According to r2SCAN on PBEsol geometries, antisite disorder in IrAl [Pm-3m] (long-range order parameter 0.91, where 1 is ordered and 0 random) (remark: a cell changed shape, which a film might not allow) has a rough share of the projected density of states at the Fermi level (on Ir) of 98 % and a rough share of the projected density of states at the Fermi level (on Al) of 2 %.
At the PBEsol ΔSCF on r2SCAN+rVV10 geometries level, an O atom (in CHO2; bonded to C, and to Ru of the surface) of reacted HCOOH (split into CHO2 (on Ru) and H (on Ru)) on bare Ru(0001) slab (coverage 0.99 per nm²) (remark: other products may be lower) shows a core-level O 1s binding energy (from the Fermi level, calibrated to one measured line) of 531.19 eV.
At the PBEsol ΔSCF on r2SCAN geometries level, a Hf atom (bonded to 7 O at 2.05 to 2.81 Å and 1 N at 2.82 Å; bonded to the added O; 2.8 Å into the amorphous HfO2 from the electrode's outer plane) at interstitial O (1.7 Å into the amorphous HfO2 from the electrode's outer plane) in a stack of amorphous HfO2 between TiN(001) electrodes (remark: atoms' shifts narrowly missed their lab check; one small model of the interface; the stack has a lower, rebuilt form; includes a wider rearrangement of the stack; atoms move off their sites; without the defect, a final state screened by an electron from the metal, up to 1 eV under the poorly screened one; the frozen core made Hf's shifts 21% too large in test molecules) shows a core-level Hf 4f binding-energy shift (relative to the same atom without the defect) of 0.97 eV, an initial-state part of the Hf 4f shift (relative to the same atom without the defect) of 0.55 eV and a final-state (screening) part of the Hf 4f shift (relative to the same atom without the defect) of 0.42 eV.
At the DD-PBE0 on HSE06 geometries level, arsenic on the oxygen site (As_O) in monoclinic ZrO2 (charge +2, spin 1/2, on the O site with 3 Zr at a mean 2.09 Å, about C1 symmetry, nucleus: O with 1 As at 1.90 Å and 3 Zr at 2.21 to 2.24 Å, 1.9 Å from the atom with the most spin) (remark: this charge is never the stable one) shows an isotropic ¹⁷O hyperfine coupling a of -18.2 MHz, an axial ¹⁷O hyperfine coupling b (A∥ = a + 2b) of -10.0 MHz, a quadrupole coupling eQVzz/h of ¹⁷O of -4.60 MHz and a net spin on the atom (in its Voronoi cell) of 0.059 electrons.